First-principles data

According to r2SCAN, CuPd2PtO6 (Cmmm) has a net moment of 0.1 μB per atom.
At the r2SCAN level, Rh4WTi5 (P4/mmm) shows a mean Bader charge (Ti) of 1.39 e, a mean Bader charge (W) of -1.22 e and a mean Bader charge (Rh) of -1.44 e.
At the r2SCAN level, Tl3BS3 (P2_1/m) shows an electrons per atom (filled shells, Tl 6s) of 1.8, a band centre from the valence band top (filled shells, Tl 6s) of -4.43 eV, an electrons per atom (filled shells, Tl 6p) of 0.9, an electrons per atom (filled shells, B 2p) of 2.3, an electrons per atom (filled shells, S 3p) of 4.5 and a band centre from the valence band top (filled shells, S 3p) of -2.42 eV.
According to r2SCAN, AgNi9Fe2 (P4/mmm) has a mean Bader basin volume (Fe) of 10.1 Å³, a mean Bader basin volume (Ni) of 11.2 Å³ and a mean Bader basin volume (Ag) of 14.4 Å³.
At the r2SCAN level, SrMgCu2Ge2 (P-3m1) shows a mean Bader basin volume (Sr) of 19.7 Å³, a mean Bader basin volume (Mg) of 5.7 Å³, a mean Bader basin volume (Cu) of 18.2 Å³ and a mean Bader basin volume (Ge) of 26.1 Å³.
At the r2SCAN level, PdGa2 (Cmce) shows a states at the Fermi level of 0.31 per eV per atom.
At the r2SCAN+rVV10 level, BaLa2S4 (Cmcm) shows an energy of formation of -2.5 eV per atom.
At the r2SCAN level, Zn4Pt2Sc (P4_2/mnm) shows a mean Bader charge (Sc) of 1.70 e, a mean Bader charge (Pt) of -1.45 e and a mean Bader charge (Zn) of 0.30 e.
According to r2SCAN, In2Au4Ca3 (C2/m) has a mean Bader charge (Ca) of 1.44 e, a mean Bader charge (Au) of -1.15 e and a mean Bader charge (In) of 0.14 e.
According to r2SCAN+U shifted to the HSE06 gap, MnYTeO6 (C2/c) has a refractive index at long wavelengths of 1.93, an electronic permittivity of 3.73, a refractive index at 589 nm of 1.97, a birefringence at long wavelengths of 0.155, a birefringence at 589 nm of 0.174 and a Abbe number of 31.
According to r2SCAN+rVV10, AlPbCa2F9 (P-1) has a mean electron mass of 1.80 electron masses.
According to r2SCAN+U shifted to the HSE06 gap, AlFeO3 (R-3) has a refractive index at 589 nm (across c) of 2.11 and a refractive index at 589 nm (along c) of 2.07.
At the r2SCAN level, RhEu2La (Cmcm) shows a states at the Fermi level per eV per atom of its element (La 5d) of 0.68, a states at the Fermi level per eV per atom of its element (La 4f) of 0.042, a states at the Fermi level per eV per atom of its element (Eu 5d) of 0.43, a states at the Fermi level per eV per atom of its element (Eu 4f) of 0.17 and a states at the Fermi level per eV per atom of its element (Rh 4d) of 0.14.
At the r2SCAN+rVV10 level, Cs2CaCl3F (Immm) shows an energy above hull of 42 meV/atom, a cohesive energy of 4.07 eV/atom and a density of 3.35 g/cm³.
According to r2SCAN, Pd3Mo2 (I4/mmm) has a colour CIELAB (L*) of 84, a colour CIELAB (a*) of 0.00, a colour CIELAB (b*) of 5 and a colour CIELAB (C*) of 5.
According to r2SCAN+rVV10, LuGeTe3 (P-31m) has an electron density of states mass of 0.97 m_e, an effective density of conduction states at 300 K of 2.4e+19 per cm³, a distance to the next conduction band of 0.67 eV, a hole mass of 0.47 m_e, a hole density of states mass of 1.2 m_e and an effective density of valence states at 300 K of 3.2e+19 per cm³.
At the r2SCAN level, SrPd2Zn9 (I41/amd) shows a calculated band gap of 0.0 eV.
According to r2SCAN, Y4GePS2 (P2/m) has a states at the Fermi level per eV per atom of its element (Y 4d) of 0.33, a states at the Fermi level per eV per atom of its element (Ge 4s) of 0.001, a states at the Fermi level per eV per atom of its element (Ge 4p) of 0.11, a states at the Fermi level per eV per atom of its element (P 3p) of 0.057 and a states at the Fermi level per eV per atom of its element (S 3p) of 0.047.
According to r2SCAN+rVV10, HoO4N (Pcca) (remark: 4f levels left out) has an energy above hull of 0.0 meV/atom and a density of 6.03 g/cm³.
At the r2SCAN level, Ti2In (Cmcm) shows a states at the Fermi level of 0.53 per eV per atom.
According to r2SCAN, CaMg3Ag2 (P6/mmm) has a mean Bader basin volume (Ca) of 16.8 Å³, a mean Bader basin volume (Mg) of 11.1 Å³ and a mean Bader basin volume (Ag) of 43.5 Å³.
According to r2SCAN+rVV10, BaPtBi (Imma) has a states at Fermi level with spin-orbit coupling of 0.46 per eV per atom.
At the r2SCAN level, Zn3Ag2Mg4 (P-3m1) shows a states at the Fermi level of 0.25 per eV per atom.
At the r2SCAN level, ZnBa2 (Cmc2_1) shows an electrons per atom (filled shells, Ba 5p) of 6.0, a band centre from the Fermi level (filled shells, Ba 5p) of -14.44 eV, an electrons per atom (filled shells, Zn 3d) of 10 and a band centre from the Fermi level (filled shells, Zn 3d) of -7.28 eV.
According to r2SCAN, Ni2BaGe (Pmmn) has a states at the Fermi level per eV per atom of its element (Ba 5d) of 0.41, a states at the Fermi level per eV per atom of its element (Ni 3d) of 0.47, a states at the Fermi level per eV per atom of its element (Ge 4s) of 0.024 and a states at the Fermi level per eV per atom of its element (Ge 4p) of 0.31.
At the r2SCAN level, Ga5Pt2Sr (Immm) shows an interband ε2 (3 eV) of 10 and an interband ε2 (5 eV) of 7.3.
According to r2SCAN shifted to the HSE06 gap, MoBiAgO5 (C2/c) has a refractive index at long wavelengths of 2.19, an electronic permittivity of 4.81, a refractive index at 589 nm of 2.22, a birefringence at long wavelengths of 0.318, a birefringence at 589 nm of 0.145 and an onset of direct absorption at 1 per μm of 1.65 eV.
At the r2SCAN level, Zr2NbSe4 (C2/m) shows an electrons per atom (filled shells, Zr 4d) of 3.0, a band centre from the Fermi level (filled shells, Zr 4d) of -3.19 eV, an electrons per atom (filled shells, Nb 4d) of 4.2, a band centre from the Fermi level (filled shells, Nb 4d) of -2.54 eV, an electrons per atom (filled shells, Se 4p) of 4.5 and a band centre from the Fermi level (filled shells, Se 4p) of -4.26 eV.
At the r2SCAN level, In3AlN4 (Cm) shows a distance to the next valence band of 0.05 eV.
According to r2SCAN, GdBe2B5O11 (Pna2_1) has an effective density of valence states at 300 K of 8.5e+20 per cm³, a distance to the next valence band of its spin of 0.00 eV and a distance to the valence top of the other spin of 0.00 eV.
According to r2SCAN, Al2Ti5 (C2/m) (remark: metallic, and in good metals electrons carry most of the heat) has a bulk over shear modulus of 1.78, a longitudinal sound speed of 6.84 km/s, a transverse sound speed of 3.88 km/s, a mean sound speed of 4.31 km/s, a Debye temperature of 502 K and a minimum lattice thermal conductivity of 1.2 W/(m K).
According to r2SCAN, Cu4NiYb (F-43m) has a nearest neighbours (Cu–Cu) of 2.42 Å, a nearest neighbours (Ni–Cu) of 2.86 Å and a nearest neighbours (Yb–Cu) of 2.86 Å.